Calculated properties

crystal & symmetry & system & functional & calculated smallest direct gap [eV] \\
\hline
beryllium dichloride (BeCl2) & Ibam & on the lattice of BeBr2 & PBE0@PBE & 8.568 \\